First-principles data

[r²SCAN] titanium silicide (Ti5Si3) [P63/mcm, hexagonal], Cl trapped at a vacancy of Ti, energetically most favorable Ti site, Cl adjacent to 5 Ti: energy quantum of the softest of the three localised chlorine vibrations with the host held fixed = 26 meV, ħω_2 of Cl in the frozen host (ω1 ≤ ω2 ≤ ω3) = 38 meV, vibrational quantum hν of Cl in a rigid host (stiffest of three modes) = 39 meV
[r²SCAN] titanium nitride (Ti2N) [P42/mnm, tetragonal], Cl hopping between interstitial positions, stable site: Cl on an N site with the N kicked out, topmost saddle for [001] hopping, Cl surrounded by 8 Ti and 4 N: vibrational quantum of Cl for the lower of two modes orthogonal to the reaction coordinate (rigid host) = 52 meV, higher vibrational energy ħω of Cl perpendicular to the migration path (host atoms fixed) = 52 meV